DFT results

Cu3V2O8, (001) film, about 12 Å thick, with S for the outermost O | DFT (PBEsol) | density of electronic states g(E) within roughly 0.2 eV on either side of the Fermi level 0.370 states/eV per atom | spin polarisation near the Fermi level -64.01 % | highest spin magnetic moment among all atomic sites 0.434 Bohr magnetons
Ta-Mo compound Ta3Mo2 (I4/mmm), Pb substitutional on Mo, 1 of 10 replaced | HSE06 hybrid DFT | density of electronic states g(E) within roughly 0.4 eV on either side of the Fermi level 0.548 states/eV per atom
Ag5AuIn4Sb4 (silver gold indium antimonide) (P-1) | DFT (PBEsol) | formation energy per atom -0.01 eV/atom
A15 Nb3Pt (Pm-3n), Zr substitutional on Pt, 1 of 8 replaced | r2SCAN meta-GGA | density of electronic states g(E) within roughly 0.4 eV on either side of the Fermi level 0.965 states/eV per atom
V-Sn compound VSn, (10-11)-oriented film, t ≈ 8 Å, outermost Sn atoms replaced with Pb | DFT (PBEsol) | density of electronic states g(E) within roughly 0.2 eV on either side of the Fermi level 0.914 states/eV per atom | spin polarisation near the Fermi level 4.31 % | highest spin magnetic moment among all atomic sites 0.318 Bohr magnetons
Mo2ReS4Se2 (Cm) | rev-vdW-DF2 | calculated E_gap 0.00 eV
MgPt5As (magnesium platinum arsenide) (P4/mmm), Cd substitutional on Mg, 1 of 4 replaced | AM05 (remark: doubtful: it includes the strain energy of another functional's geometry) | energy of substitution 1.65 eV
SrMg2WN4 (strontium magnesium tungsten nitride) (Pmn2_1), neutral native Mg interstitial, relative to the pure elements, supercell of 32 atoms | r2SCAN meta-GGA | defect formation enthalpy ΔH_f 4.55 eV
Ca2Pd6Ge3 (calcium palladium germanide) (P-62m) | r2SCAN meta-GGA | a-axis length 7.392 Å | lattice parameter c 4.271 Å | D_calc 7.695 g/cm^3 | mean NN distance 2.552 Å | shortest interatomic distance 2.447 Å
Sn2Si6C7Ge (R3m), neutral vacant C site (site 6 of 7), relative to the pure elements, supercell of 48 atoms | DFT (PBEsol) | defect formation enthalpy ΔH_f 3.29 eV
Sc6Sb2P (P-62m), neutral vacant Sb site, calculated in a cell of 27 atoms | DFT (PBEsol) (remark: doubtful: the average over energy may be far from the value at the Fermi level itself, and can even change the other way) | density of electronic states g(E) within roughly 0.4 eV on either side of the Fermi level 1.208 states/eV per atom
Ta2VC2Si (I4mm), neutral Si on the Ta site (5-fold site), relative to the pure elements, supercell of 30 atoms | AM05 (remark: doubtful: it includes the strain energy of another functional's geometry) | defect formation enthalpy ΔH_f 3.35 eV
Mg-Sc-Pd compound MgSc2Pd3 (P-3m1), (10-10) slab, 4.0 Å thick | WC | density of electronic states g(E) within roughly 0.2 eV on either side of the Fermi level 0.577 states/eV per atom
InGa4As2Sb3 (Cm) | r2SCAN meta-GGA | calculated E_LUMO − E_HOMO 0.107 eV
Nb-V-Mo compound Nb4V2Mo3 (P-3m1), (0001) slab, 16.3 Å thick | HSE06 hybrid DFT | vacuum work function 3.95 eV
Y-Ta-Pd compound Y3TaPd12 (P4/mmm), neutral vacant Pd site (site 1 of 5), calculated in a cell of 32 atoms | r2SCAN meta-GGA | density of electronic states g(E) within roughly 0.4 eV on either side of the Fermi level 0.222 states/eV per atom
InGa6P7 (indium gallium phosphide) (Imm2), neutral vacant P site (site 3 of 4), relative to the pure elements, supercell of 28 atoms | DFT (PBEsol) | defect formation enthalpy ΔH_f 2.73 eV
SnSO (Imma) | r2SCAN meta-GGA | volume 18.6 Å3/atom
molybdenum diarsenide (010) surface (Cmc2_1), 11.7 Å thick | HSE06 hybrid DFT | calculated E_gap 0.00 eV; vs expt.: bulk MoAs2 (C2/m): band gap 0 eV (a metal, no gap)
Hf-Ta-Ni compound HfTaNi6 (P-6m2), neutral vacant Ni site (site 2 of 2), calculated in a cell of 24 atoms | r2SCAN meta-GGA | average outward breathing displacement of the defect's nearest neighbours -0.012 Å | displacement d_max of the most displaced host atom 0.111 Å
Bi2SSe2 (001) surface (Pnma), 11.5 Å thick | HISS | ionization potential (IP) 6.20 eV
TiV2N (titanium vanadium nitride) (P4/nmm) | HSE06 hybrid DFT | calculated E_gap 0.00 eV
Nb2W5C2N5 (P-6m2) | LDA+SOC | density of electronic states g(E) within roughly 0.4 eV on either side of the Fermi level 0.337 states/eV per atom
Sc-Pt-Al compound ScPtAl (Pnma) | r2SCAN meta-GGA | density of electronic states g(E) within roughly 0.4 eV on either side of the Fermi level 0.490 states/eV per atom